Computed values

Task: estimate the r2SCAN+rVV10 result for a neutral selenium-site vacancy (VSe) (site 1 of 5) in monoclinic TaPt2SSe5 (Cm, monoclinic) (supercell of 36 atoms) (remark: doubtful: the average over energy may be far from the value at the Fermi level itself, and can even change the other way).
Answer: electronic DOS in a window of about ±0.4 eV centered on the Fermi energy 0.258 states/eV per atom

Q: What does r2SCAN+D3(BJ)-ATM give for the (100) surface plane of monoclinic YHOSe (P21/m, monoclinic) (15.4 Å thick film)?
A: The surface energy per unit area is 0.65 J/m².

Task: estimate the HSE06 hybrid DFT result for a (110) thin film of FrTlCl3 (~8 Å thick, outermost Cl replaced by Br).
Answer: calculated minimum direct energy gap 2.713 eV

Task: estimate the r2SCAN+D3(BJ) result for neutral antisite vanadium on the hafnium sublattice (site 1 of 3) in trigonal VHf3TaS10 (P3m1, trigonal) (supercell of 45 atoms) (remark: doubtful).
Answer: net spin magnetic moment per cell 5.145 Bohr magnetons

Task: estimate the DFT-LDA result for the (001) surface plane of cubic Ni4CuSe8 (F-43m, cubic) (4.9 Å thick film).
Answer: calculated band gap Eg 0.00 eV

Task: estimate the DFT-LDA result for rhombohedral ZrTaCoNi3 (R3m, rhombohedral) (remark: doubtful: it includes the strain energy of another functional's geometry).
Answer: alloy formation enthalpy from the F-43m parent compounds ZrTaCo4 and ZrTaNi4 -4.706 meV/atom

Task: estimate the HSE06+D3(BJ) result for a neutral gallium-site vacancy (VGa) in monoclinic In2GaSe3 (C2/m, monoclinic) (pure-element reservoirs, 36-atom supercell) (remark: doubtful: it includes the strain energy of another functional's geometry).
Answer: E_f 3.75 eV

Task: estimate the vdW-DF-cx result for tetragonal Ag5SF4 (I4/m, tetragonal) (remark: doubtful: it includes the strain energy of another functional's geometry).
Answer: formation energy -0.90 eV per atom